A (100) film of SrMnRhGe2 (about 8 Å thick, with Cu for the outermost Mn) was studied in DFT (PBEsol), where its calculated electronic band gap equals 0.00 eV. Within hybrid DFT (HSE06), Tl4InI5 (Immm) is found to have a calculated electronic band gap of 2.45 eV. Within hybrid DFT (HSE06), the (100) surface of ScRhCu2 (I4/mmm) (5.5 Å film) is found to have a calculated electronic band gap of 0.00 eV. Within hybrid DFT (HSE06), a (110)-oriented RuIrO4 surface (I41md) (6.7 Å thick layer) is found to have a calculated electronic band gap of 0.00 eV. Ag4Cu5 (P-1) was studied in EV93, where its calculated electronic band gap equals 0.00 eV. a (001)-oriented PbTe2 surface (Pa-3) (15.3 Å thick layer) was studied in hybrid DFT (HSE06), where its calculated electronic band gap equals 1.05 eV. Na2BaSiSe4 (I-42m) was studied in AM05, where its calculated electronic band gap equals 2.46 eV. Mg2ScCu (I4/mmm) was studied in hybrid DFT (HSE06), where its calculated electronic band gap equals 0.00 eV.